Computed values

Task: estimate the harmonic transition-state theory on optB88-vdW//rev-vdW-DF2 result for RuO<sub>3</sub>(OH)* dissociation to RuO<sub>4</sub>* + H* at the (10-11) surface of ruthenium (remark: the same calculation in rev-vdW-DF2 missed its lab check on barriers; a bond is so stretched that an adsorbate may be little more than its pieces; the barrier may be far too high, as the path may not begin at the reactant's lowest pose).
Answer: log10 of the forward rate constant in s⁻¹ (200 °C) 0.6, log10 of the forward rate constant in s⁻¹ (300 °C) 2.8 and log10 of the forward rate constant in s⁻¹ (400 °C) 4.3

Task: estimate the harmonic transition-state theory on RPBE//rev-vdW-DF2 result for the decomposition of surface-bound CH<sub>3</sub>CH<sub>2</sub>OH to surface-bound CH<sub>2</sub>CH<sub>2</sub>OH and H on Mo(110) with 3.6 coadsorbed PF<sub>3</sub> per nm² (periodic surface cell of 1.12 square nanometres).
Answer: log10 of the forward rate constant in s⁻¹ (200 °C) 1.5, log10 of the forward rate constant in s⁻¹ (300 °C) 3.3, log10 of the forward rate constant in s⁻¹ (400 °C) 4.7 and log10 of the backward rate constant in s⁻¹ (300 °C, per site at unit coverages) 1.9

Task: estimate the harmonic transition-state theory on rev-vdW-DF2 result for the reaction SiF<sub>3</sub>N(CH<sub>3</sub>)<sub>2</sub>* → N(CH<sub>3</sub>)<sub>2</sub>* + SiF<sub>3</sub>* on Mo/Si-terminated tetragonal MoSi<sub>2</sub>(110) (remark: this method missed its lab check on barriers; DFT didn't follow the whole path).
Answer: log10 of the forward rate constant in s⁻¹ (200 °C) 8.0, log10 of the forward rate constant in s⁻¹ (300 °C) 8.7, log10 of the forward rate constant in s⁻¹ (400 °C) 9.2, log10 of the backward rate constant in s⁻¹ (300 °C, per site at unit coverages) 1.9 and log10 of the reaction probability per collision from the gas (300 °C) -3.3

Q: What does harmonic transition-state theory on rev-vdW-DF2 give for the reaction HCl* → Cl* + H* on Al-terminated D023-ZrAl3(110) (remark: this method missed its lab check on barriers)?
A: The log10 of the forward rate constant in s⁻¹ (200 °C) is 11.8, the log10 of the forward rate constant in s⁻¹ (300 °C) is 11.7, the log10 of the forward rate constant in s⁻¹ (400 °C) is 11.7, the log10 of the backward rate constant in s⁻¹ (300 °C, per site at unit coverages) is -2.9 and the log10 of the reaction probability per collision from the gas (300 °C) is -0.2.